First-principles data

r2SCAN+rVV10 predicts that BaCr₂Se₄ [Pmmn, no. 59] has a formation energy of -1.29 eV per atom.

r²SCAN predicts that Ag₄HgF₁₂ [Immm, no. 71] has a formation energy of -1.28 eV per atom.

r2SCAN+U gives BiCdPuO₆ [P3̄1c, no. 163] a formation energy of -1.74 eV per atom.

r²SCAN predicts that Zr₅Ge₄ [P6₃/mcm, no. 193] has a formation energy of -0.89 eV per atom.

r2SCAN+rVV10 gives Na₂MnGeSe₄ [I4̄, no. 82] a formation energy of -0.87 eV per atom.

r2SCAN+U+rVV10 gives C₄H₁₂N₂O₆V₂ [P2₁/c, no. 14] a formation energy of -0.85 eV per atom.

r²SCAN gives Sr₃Al₂SnSi [Imm2, no. 44] a formation energy of -0.54 eV per atom.

r2SCAN+rVV10 gives Rb₃NbBr₈ [P6₃mc, no. 186] a formation energy of -1.48 eV per atom.

r²SCAN predicts that Gd₂SnS₅ [Pbam, no. 55] has a formation energy of -1.66 eV per atom.

r²SCAN gives pyrochlore-type PbTcO₃ a formation energy of -1.48 eV per atom.

r²SCAN predicts that SrCa₃Pb₂ [Pmc2₁, no. 26] has a formation energy of -0.73 eV per atom.

r2SCAN+rVV10 predicts that Ba₄RhS [C2/m, no. 12] has a formation energy of -0.88 eV per atom.